Compound & Space group & Case & Functional & Result & experimental value \\
\hline
Ga$_2$Pd$_2$La & I4/mmm & - & DFT-PBEsol & V/N 19.2 Å3/atom & - \\
zinc-blende BeS & F-43m & - & DFT-PBEsol & m$_h$* (harmonic average over directions) 0.453 mₑ; isotropic shear modulus μ (Hill approximation) 66.22 GPa; polycrystalline Young's modulus (Hill) 162.0 GPa; second-order elastic constant C$_{11}$ 160.6 GPa; second-order elastic constant C$_{12}$ 65.96 GPa & - \\
wurtzite BeO & P63mc & at 6 GPa & TASK & electron effective mass m* 0.59 mₑ & - \\
zinc-blende GaP & F-43m & - & GLLB-SC & m$_h$* (harmonic average over directions) 0.242 mₑ & hole mass = 0.6 m_e (weighted average) \\